## hydroxylated monoclinic HfO2(-111), with 2.3 terminal OH and 2.3 bridging OH per nm², B atom (bonded to 3 C, and to O of the surface) of intact adsorbed BMe3, coverage 0.76 per nm²
r2SCAN ΔSCF on r2SCAN+rVV10 geometries results
remark: not checked against measurements
core-level B 1s binding-energy shift (relative to B bonded to 3 C in gaseous BMe3): -2.37 eV
initial-state part of the B 1s shift (relative to B bonded to 3 C in gaseous BMe3): -0.69 eV
final-state (screening) part of the B 1s shift (relative to B bonded to 3 C in gaseous BMe3): -1.68 eV

## h-BN (P6$_{3}$/mmc, hexagonal), vacancy–carbon defect pair (V$_{\mathrm{B}}$–C$_{\mathrm{B}}$), at the measured lattice, charge -2, atom: B with 4 N at 1.54 to 1.62 Å, 1.6 Å from the defect
PBEsol ΔSCF on r2SCAN geometries results
remark: such values missed their lab check, which had only other elements
ΔE$_{B}$(B 1s) relative to the perfect crystal: -1.67 eV

## hydroxylated (0001) surface of wurtzite ZnO with 5.6 bridging OH groups per nm², B atom (in B2H6; bonded to 3 H, and to O of the surface) of reacted B2H6 (rearranged), at a coverage of 0.92/nm²
HSE06 ΔSCF on r2SCAN+rVV10 geometries results
remark: not checked against measurements; the slab has an unscreened polarization field; other products may be lower
B 1s core-level shift (CLS) from the line of B with bonds to 4 H and to B in gas-phase B$_{2}$H$_{6}$: -3.14 eV

## pristine C54 TiSi$_{2}$(001), B atom (bonded to 3 H, and to Si and 2 Ti of the surface) of intact adsorbed BH3, at a coverage of 0.64/nm²
PBEsol ΔSCF on r2SCAN+rVV10 geometries results
remark: not checked against measurements; the thin slab distorts; the surface is metastable, as it has a lower form; a bond of the surface opens
XPS chemical shift of B 1s vs. B bonded to 3 H in BH$_{3}$(g) (adsorbate-free surface work function added): -6.01 eV

## wurtzite AlN (P6$_{3}$mc, hexagonal), hafnium–boron defect pair (Hf$_{\mathrm{Al}}$–B$_{\mathrm{Al}}$), charge +1, atom: B with 4 N at 1.63 to 1.69 Å, part of the defect
HSE06 ΔSCF on r2SCAN geometries results
remark: such values missed their lab check, which had only other elements
B 1s XPS chemical shift vs. B on the Al site (q = 0): 0.49 eV

## MgO (Fm-3m), B on Mg's site next to B on Mg's site, charge +2, atom: B with 3 O at 1.38 to 1.41 Å and 3 Mg at 2.40 to 2.43 Å, part of the defect
PBEsol ΔSCF on r2SCAN geometries results
remark: such values missed their lab check, which had only other elements
B 1s XPS chemical shift vs. B on the Mg site (q = +1): 0.02 eV

## wurtzite BeO, boron–boron defect pair (B$_{\mathrm{Be}}$–B$_{\mathrm{Be}}$), charge -2, atom: B with 2 O at 1.44 to 1.60 Å, 1 B at 1.53 Å and 1 Be at 2.09 Å, part of the defect
PBEsol ΔSCF on r2SCAN geometries results
remark: such values missed their lab check, which had only other elements
B 1s XPS chemical shift vs. B on the Be site (q = +1): -5.84 eV

## wurtzite GaN, tin–boron defect pair (Sn$_{\mathrm{Ga}}$–B$_{\mathrm{Ga}}$), charge +1, atom: B with 4 N at 1.63 to 1.69 Å, part of the defect
HSE06 ΔSCF on r2SCAN geometries results
remark: such values missed their lab check, which had only other elements
B 1s XPS chemical shift vs. B on the Ga site (q = 0): 0.46 eV

## adsorbate-free Co (0001) facet, B atom (in BH2; bonded to 2 H, and to 3 Co of the surface) of the adsorbed product of the step BH3 → BH2* + H*, at a coverage of 1.19/nm²
RPBE ΔSCF on r2SCAN+rVV10 geometries results
remark: not checked against measurements; the product may have lower forms
XPS chemical shift of B 1s vs. B bonded to 3 H in BH$_{3}$(g) (adsorbate-free surface work function added): -4.97 eV